Calculations on tetragonal WCuAl4 (space group P4/mmm) with HSE06 yield a DOS within ~0.2 eV of E_F of 0.331 states/eV per atom. With RS-DDH, we obtain for hexagonal ZnTe (space group P63mc) (under 4 GPa pressure) a calculated energy gap of 2.47 eV. Experimentally, ZnTe (cubic, F-43m) at ambient pressure has a band gap of 2.25 eV (300 K). With PET-OMAD-S (machine-learned potential), we obtain for orthorhombic CsTe (space group Pbam) a VRH shear modulus G of 8.98 GPa, a polycrystalline Young's modulus (Hill) of 21.93 GPa, a VRH Poisson's ratio of 0.221, a longitudinal sound velocity v_l (polycrystalline) of 2.219 km/s, a polycrystalline transverse sound velocity of 1.328 km/s and an elastic-constant Debye temperature T_D of 125.4 K. With BEEF-vdW, we obtain for tetragonal MnBeGeSiAs4 (space group I-4) a volume per atom of 22.0 Å^3/atom. With GGA-PBEsol, we obtain for orthorhombic KSrPdAg (space group Amm2) a volume per atom of 29.1 Å^3/atom. With GGA-PBEsol, we obtain for trigonal NaLi2AcP2 (space group P-3m1) (-4.5% (0001) biaxial strain) an E_strained − E_unstrained of 33.72 meV per atom and an average in-plane normal stress (+ tensile, − compressive) of -6.433 GPa. With PBEsol+SOC, we obtain for orthorhombic Ir2RhAl3 (space group Cmmm) (-1% (001) biaxial strain) (remark: doubtful: the average over energy may be far from the value at the Fermi level itself, and can even change the other way) a DOS within ~0.2 eV of E_F of 0.302 states/eV per atom. With B3LYP, we obtain for trigonal BaInO6I (space group P312) a lowest optical-branch frequency at the BZ center (negative for an imaginary mode) of 90.97 cm⁻¹. With TPSS, we obtain for tetragonal FrNaHgS2 (space group I-4m2) an average electron effective mass of 0.18 m_e. With HSE12s, we obtain for trigonal Pt2ZnGa2 (space group P-3m1) a volume per atom of 16.2 Å^3/atom. Calculations on monoclinic Ba2Ca2Ag4AsP3 (space group Cm) with GAM (remark: doubtful: the gap is so narrow that the bands may be inverted) yield a directionally averaged hole effective mass (harmonic mean) of 0.107 m_e. With r2SCAN+D3(BJ)+SOC, we obtain for rhombohedral Ga5N2As2Sb (space group R3m) (-1% (0001) biaxial strain) a calculated energy gap of 0.00 eV. Calculations on cubic Na3Sb (uniaxially strained by +1% along [001]) with GGA-PBEsol yield an E_strained − E_unstrained of 0.004 meV per atom and a σ (uniaxial, tension positive) of 0.088 GPa. With r²SCAN, we obtain for monoclinic CsScSe2 (space group C2/c) a theoretical density of 3.546 g/cm³, a mean NN distance of 2.876 Å, an a-axis length of 8.364 Å, a b-axis lattice constant of 12.54 Å, a c-axis lattice parameter of 6.658 Å and a β angle of the conventional unit cell of 115.7 deg. With r2SCAN+D4, we obtain for monoclinic Zn2Si2PAs3 (space group C2) (+3% (001) biaxial strain) a static dielectric constant κ of 12.8. With r²SCAN, we obtain for tetragonal NbTiGe (space group I4/mmm) (in the HfTiGe lattice) (remark: without LO-TO splitting) a top zone-centre optical mode of 343 cm⁻¹.